| Crystal | System | Method | Remark | Harmonic normal-mode frequency [cm-1] |
|---|---|---|---|---|
| Si(001)-2x1 with a chemisorbed H layer | band of the rock of SiH2 bonded to two Si (the lower in wavenumber of 2 such; one mode per cell) at the reacting site before the step H* + H* → H2(g) (with one atom from each of two neighbouring top atoms that aren't dimerised (SiH-H and SiH-H); each site atom also has an outer H), 2.4 nm² supercell | GGA-PBEsol | less sure, as it couples to atoms that were held | 356 |